Calculated properties

Ti$_{5}$Zr$_{2}$N$_{8}$ in C2/m | r2SCAN | magnetization M 0.0 μB/atom
CaN$_{2}$H$_{4}$ in I$\bar{4}$2d | r2SCAN | enthalpy of formation -0.6 eV per atom; vs expt.: CaN2H4 (I41/amd): formation enthalpy -384 kJ/mol